First-principles data

DFT (PBEsol) gives a Bi_Pd center in B2 PdAl (Pm-3m) (1 in 16) (remark: doubtful) a substitution energy of 4.11 eV.

r2SCAN meta-GGA predicts that S substituting for Se (3-fold site) in a sheet of HfSe3 (1 in 48) has a theoretical largest Eg near the Fermi energy of 0.808 eV and a theoretical ε(lowest unoccupied) − ε(highest occupied) of 0.808 eV.

r2SCAN meta-GGA gives the (100) surface of KNaGdTaO5 (P4/nmm) (11.3 Å film) an IP of 4.06 eV.

r2SCAN+rVV10 predicts that ordered MgAs0.5P3.5 (P1) has a hole effective mass (harmonic mean over directions) of 0.374 m_0 and a median optical transition energy E_med of 4.699 eV.

HSE06 hybrid DFT gives RaPtBr5Cl (Cm) a RaPtCl6–RaPtBr6 mixing energy (R-3m endmembers as reference) of 1.450 meV atom⁻¹.

MACE-MPA-0 (machine-learned potential) gives Nb8W2Mo (C2/m) a VRH shear modulus G of 37.73 GPa, a Hill-averaged Young's modulus of 106.9 GPa, a Poisson's ratio (Hill) of 0.417, a longitudinal acoustic velocity (polycrystalline average) of 5.042 km/s, a polycrystalline transverse sound velocity of 1.905 km/s and a Debye temperature ΘD from the average sound velocity of 247.8 K.

HSE06 hybrid DFT predicts that the (100) surface of CdSnWO6 (P4_2nm) (4.8 Å film) has an electron affinity of 4.11 eV.

DFT (PBEsol) predicts that Zr substituting for Ti in B19 TiPt (Pmma) (25% Zr) has a mean density of states in a window of roughly ±0.4 eV centred on EF of 0.957 states/eV per atom.

PET-OMat-S+D3(BJ) (machine-learned potential) predicts that a Br_I center (5-fold site) in KSnFI2 (P2_1/m) (1 in 12) has a substitution energy of -0.40 eV.

r2SCAN0 gives BaVS2O8 (R-3) a theoretical largest Eg near the Fermi energy of 5.972 eV, a theoretical ε(lowest unoccupied) − ε(highest occupied) of 5.972 eV and a largest atomic spin magnetic moment of 2.506 μB.

HSE06 hybrid DFT predicts that Sc3CoZn2 (P4/mmm) has a mean density of states in a window of roughly ±0.2 eV centred on EF of 0.405 states/eV per atom, a spin polarisation near the Fermi level of 16.80 % and a largest atomic spin magnetic moment of 1.578 μB.

HSEsol predicts that a Ta_V center in a sheet of HfZrVS6 (1 in 4) (remark: doubtful: this k-mesh is coarse for a metal) has a work function of 6.14 eV.